* the Σ3 (77-5)/(-1 -1 11)[1-10] asymmetric tilt grain boundary in fcc Ir: r²SCAN minimum Ir-Ir distance 2.57 Å